Task: estimate the transition-state theory on r2SCAN+rVV10 result for the reaction Ga-O + H2O → Ga-OH + H-O of one molecule with one Ga-O bond in amorphous InGaZnO4 (at one 1.84 Å bond picked as typical, with the attacked Ga bonded to 4 O, and the leaving O to 2 Ga and 1 Zn at angles of 118° and 122° to the bond) (remark: not checked against measurements; a learned potential made the glass; other bonds change too; the search is unsure in glasses with a metal; the attacked bond doesn't fully break; includes a lasting rearrangement of the glass; no tunnelling or back reaction).
Answer: log10 of the rate per bond in s⁻¹ (in equilibrium with the gas at 1 bar, 400 °C) -5.3 and log10 of the rate per bond in s⁻¹ (in equilibrium with the gas at 1 bar, 900 °C) -1.0

Task: estimate the transition-state theory on r2SCAN+rVV10 result for the reaction Ge-Se + H2S → Ge-SH + H-Se of one molecule with one Ge-Se bond in a-GeSe2 (at one 2.39 Å bond picked as typical, with the attacked Ge bonded to 4 Se, and the leaving Se to 1 Se and 1 Ge at an angle of 102° to the bond) (remark: not checked against measurements; a learned potential made the glass; may be several orders of magnitude too high; the highest of 3 saddles; includes a lasting rearrangement of the glass; no tunnelling or back reaction).
Answer: log10 of the rate per bond in s⁻¹ (in equilibrium with the gas at 1 bar, 25 °C) -19.2

Task: estimate the transition-state theory on r2SCAN+rVV10 result for the reaction Si-O + H2O → Si-OH + H-O of one molecule with one Si-O bond in a-TiSi2O6 (one scissile bond (1.61 Å, chosen for a low TS), attacked Si center bound to 4 O, leaving-group O to 1 Si and 2 Ti at 111° and 138° to the scissile bond) (remark: not checked against measurements; a learned potential made the glass; other bonds change too; may be several orders of magnitude too high; the search is unsure in glasses with a metal; the attacked bond doesn't fully break; counted from a lower form of the glass; no tunnelling or back reaction).
Answer: log10 of the rate per bond in s⁻¹ (in equilibrium with the gas at 1 bar, 25 °C) -2.8